Simulation summary

With r²SCAN+rVV10, we obtain for tetragonal TiSb2(112) on a hexagonal AlN(0001)B substrate, coincidence cell 4 (remark: this method failed a lab check: work of separation) a work per unit area to separate the interface into two free surfaces of 1.99 J/m2.

With DFT (r2SCAN), we obtain for a Zr5Si3/GaP(001) stack an interface energy E_int of 0.117 J/m2.

Calculations on Sr2CdSiF2 (P63/mmc) with DFT (r2SCAN) yield an atomic volume of 21.9 Å³ per atom.

Calculations on V4N (P3121) with DFT (r2SCAN) yield a density ρ of 6.12 g/cc, an energy relative to competing phases of 86 meV per atom, a cohesive energy of the solid of 5.28 eV per atom and a N(EF) of 0.60 per eV per atom.

With r²SCAN+rVV10 with HSE06 band edges, we obtain for the orthorhombic Pd2B(101)/tetragonal CuGaS2(101) contact (remark: this method failed a lab check: a barrier's change between two metals on one substrate) an n-type Schottky barrier height of 1.09 eV and a p-type Schottky barrier height of 1.09 eV.

With r²SCAN with hybrid band edges, we obtain for a-Al0.5Si0.5O1.27N0.32 on 4H-SiC (remark: a learned potential made the glass; this method failed a lab check: barrier for electrons) a ΔEc (barrier for electrons) of 1.70 eV.

With r²SCAN+rVV10 with HSE06 band edges, we obtain for I-42d CuGaS2(101) on P-4m2 AlInP2(100) [zincblende (110)] a barrier height for holes going from the film to the substrate of 0.0142 eV and a barrier height for electrons going from the substrate to the film of 0.0110 eV.

Calculations on ZrNb4Al2C3 (R-3m) with DFT (r2SCAN) yield a total magnetic moment per atom of 0.00 μB/atom.

With r²SCAN+rVV10, we obtain for bcc Nb(110) on a cubic ZnSe(110) substrate (remark: this method failed a lab check: work of separation) a work per unit area to separate the interface into two free surfaces of 2.14 J/m2.

With DFT (r2SCAN), we obtain for YGa2 (P6/mmm) a total magnetic moment per atom of 0.00 μB/atom.

With a dielectric-dependent hybrid + SOC, we obtain for SrZr0.5Hf0.5O3/Ba0.5Ca0.5Sn0.75Ti0.25O3 on Sr0.5Pb0.5SnO3(001) a barrier height for holes going from the first layer to the second layer of -0.0344 eV, a calculated band gap of the first layer of 6.15 eV and a calculated band gap of the second layer of 4.76 eV.

Calculations on cubic NaF(100) on a SiO2(001) (P43212) substrate with r²SCAN+rVV10 yield a closest atomic contact across the interface of 1.61 Å.